reaction Sc(MeCp)* → Sc* + (MeCp)* on Al/Sc-terminated Al3Sc(111) / RPBE//rev-vdW-DF2 (remark: this method puts whole depositions too far uphill) / ΔE_rxn (species adsorbed separately): 1.69 eV